DFT results

crystal & case & theory & remark & result \\
\hline
elementary step CH$_{3}$CH(CH$_{3}$)NCCH$_{2}$* → CH$_{3}$CH(CH$_{3}$)N* + CH$_{2}$C* on NiAl(110) with mixed Al/Ni termination & - & r2SCAN+rVV10//rev-vdW-DF2 & not checked against measurements & reaction energy at infinite separation of the adsorbed species -0.26 eV \\
amorphous TiO$_{2}$ with 4.1 OH per 100 Å² of surface & reaction O-H* + Ru(EtCp)2 → O-Ru(EtCp)* + EtCpH (Ru(EtCp)2 = bis(ethylcyclopentadienyl)ruthenium) at a full inhibitor layer of ethanol (bound by EtOH + OH* → C2H5O* + H2O; 4.1 per nm²), less one molecule per cell,, simulation cell cross-section 1.46 nm² & rev-vdW-DF2//r2SCAN+rVV10 & not checked against measurements; one patch of a glass that a learned potential made; the separated products may be too high & reaction energy including product desorption, relative to the separated reactants 2.16 eV \\
the reaction HCl* + O* → OH* + Cl* on Ni-terminated δ-Ni2Si(100) (axes b < a < c) & - & r2SCAN+rVV10//rev-vdW-DF2 & not checked against measurements & reaction energy at infinite separation of the adsorbed species -1.26 eV \\
bare silicon (001) wafer surface, 2×1 reconstructed & reaction SiH3CH3(g) → SiH2CH3* + H* (dissociative adsorption) at facing atoms of two dimer rows (bare Si and bare Si), periodic surface cell, 2.36 nm² & rev-vdW-DF2//r2SCAN+rVV10 & not checked against measurements; a state with two lone dangling bonds may have a lower, spin-polarized form & reaction energy from separated reactants to product -1.71 eV \\
clean copper (111) surface & reaction RuO4 → RuO4* (between the inhibitors) at a full inhibitor layer of butanoic acid (bound by nPrCOOH → C4H7O2* + ½ H2; 6.1 per nm²), less one molecule per cell,, simulation cell cross-section 1.48 nm² & rev-vdW-DF2//r2SCAN+rVV10 & not checked against measurements; the inhibitors move aside, over an unknown barrier & reaction energy to the adsorbed products, relative to the separated reactants -1.99 eV \\
the reaction CHC* → C2* + H* on Ru(0001) precovered with 3.9 CN per nm² & 1.02 nm² cell & rev-vdW-DF2 & not checked against measurements & reaction energy at infinite separation of the adsorbed species 0.75 eV \\
loss of one H atom from adsorbed HCOOH to the Rh(111) surface, leaving HCOO* and H*, at a CO precoverage of 9.9 per nm² & cell cross-section 1.01 nm^2 & r2SCAN+rVV10//rev-vdW-DF2 & not checked against measurements; the slab's lower magnetic state isn't used & reaction energy at infinite separation of the adsorbed species 0.15 eV \\
the reaction AlBr2Cl* → AlBrCl* + Br* on Al-terminated Al3Ta(110) & - & optB88-vdW//rev-vdW-DF2 & this method puts whole depositions too far uphill & reaction energy at infinite separation of the adsorbed species 0.38 eV \\
Cl loss from adsorbed MoO$_{2}$NCl to give MoO$_{2}$N* and Cl* on β-Mo$_{2}$N(001) with Mo/N termination & - & optB88-vdW//rev-vdW-DF2 & this method puts whole depositions too far uphill & reaction energy at infinite separation of the adsorbed species -0.19 eV \\
Cu$_{2}$O(100) with bridging OH at an areal density of 5.6/nm², standing in for copper's native oxide & reaction O-[C6H11]* + HfCl4 → O-HfCl3* + [C6H11]Cl at a full inhibitor layer of 3-hexyne (bound by hexyne + H* → C6H11*; 2.8 per nm²), less one molecule per cell,, simulation cell cross-section 1.43 nm² & optB88-vdW//r2SCAN+rVV10 & not checked against measurements; a surface atom is drawn up, over an unknown barrier; other bonds change too & reaction energy including product desorption, relative to the separated reactants 1.51 eV \\
loss of one H atom from adsorbed IrH(PF$_{3}$)$_{2}$ to the Ir(111) surface, leaving Ir(PF$_{3}$)$_{2}$* and H* & - & RPBE//rev-vdW-DF2 & this method puts whole depositions too far uphill & reaction energy at infinite separation of the adsorbed species 0.07 eV \\
splitting of an adsorbed NHNH molecule into 2 NH adspecies on Hf/N-terminated HfN(100) & - & rev-vdW-DF2 & not checked against measurements; the program warned about an electronic state & reaction energy at infinite separation of the adsorbed species -0.41 eV \\